First-principles data

With r2SCAN+U, we obtain for monoclinic MnTaO3F [Pc] a computed least direct gap of 3.27 eV. Calculations on rhombohedral K4CdBi2 [R-3m] with HSE yield a computed least direct gap of 0.95 eV.